DFT results

We ran ωB97X-D3(BJ) on the gas-phase formation of Ru(C2H5)Cl3 and Al(C2H5)2Cl from RuCl4 and Al(C2H5)3 via ligand exchange (remark: a ground state's spin is unsure) and found that its distance between the newly bonded Ru and C atoms in the first product is 1.98 Å, its Mayer bond order of the first product's new ruthenium–carbon bond is 1.07 and its partial atomic charge (Hirshfeld) on Ru in product 1 is 0.50 e. When an intermediate of the gas-phase ligand exchange Ru(CH3)Cp(CO)2 + AlCl3 → Ru(CH3)Cl(CO)2 + AlCpCl2 (singlet, with both the old and the new bonds) is calculated with ωB97X-D3(BJ), the interatomic distance R(Ru-C) for the bond cleaved during the reaction is 2.60 Å, the Ru-C MBO (bond broken on reaction) is 0.50, the interatomic distance R(Al-Cl) for the bond cleaved during the reaction is 2.19 Å, the Al-Cl MBO (bond broken on reaction) is 0.83, the Ru–Cl distance (bond formed in the reaction) is 2.48 Å and the Mayer bond order for the ruthenium–chlorine bond established in the course of the reaction is 0.44. When the gas-phase reaction Ru(C2H5)Cp(CO)2 + Si(NH2)4 → Ru(C2H5)(NH2)(CO)2 + Si(NH2)3(cyclo[CHCHCHCHCH]) (second reactant: a molecular model of an amino group; surface modeled: silicon nitride) is calculated with ωB97X-D3(BJ), the d(Ru-C) for the reacting bond of reactant 1 is 2.25 Å, the MBO(Ru–C) for the reacting bond in the first reactant is 1.82, the net charge on the Ru atom in reactant 1 by Hirshfeld partitioning is 0.33 e, the second reactant's reacting Si–N bond length is 1.72 Å, the MBO of the reacting Si–N bond in reactant 2 is 1.18 and the Hirshfeld charge on Si in the second reactant is 0.46 e. When an intermediate of the gas-phase ligand exchange Ru(CH2CHCH2)2(cod) + Al(CH3)3 → Ru(CH2CHCH2)(CH3)(cod) + Al(CH2CHCH2)(CH3)2 (singlet, with both the old and the new bonds; cod: 1,5-cyclooctadiene) is calculated with ωB97X-D3(BJ), the interatomic distance R(Ru-C) for the bond cleaved during the reaction is 2.15 Å, the Ru-C MBO (bond broken on reaction) is 1.77, the interatomic distance R(Al-C) for the bond cleaved during the reaction is 2.07 Å, the Al-C MBO (bond broken on reaction) is 0.62, the Ru–C distance (bond formed in the reaction) is 2.32 Å and the Mayer bond order for the ruthenium–carbon bond established in the course of the reaction is 0.55.